At the DFT-HSE06 level, the F_{O}-Mg_{Hf} associate in monoclinic HfO2 (minimum-energy configuration at every charge state) (remark: not checked against measurements) shows a ΔEf (q = -1, EF = E_VBM) at a hydrostatic volume change ΔV/V0 = -1.5% of 18 meV, a ΔEf (q = -1, EF = E_VBM) at a hydrostatic volume change ΔV/V0 = +1.5% of -4 meV, an E_form(ε_biax = -2%) − E_form(ε_biax = 0), (001) plane, q = -1, EF = EV of 14 meV, an E_form(ε_biax = +2%) − E_form(ε_biax = 0), (001) plane, q = -1, EF = EV of -32 meV, a formation energy relative to the unstrained crystal at -1% strain under [100] uniaxial stress, charge -1, Fermi energy at the valence band edge of 46 meV and a formation energy relative to the unstrained crystal at +1% strain under [100] uniaxial stress, charge -1, Fermi energy at the valence band edge of -47 meV.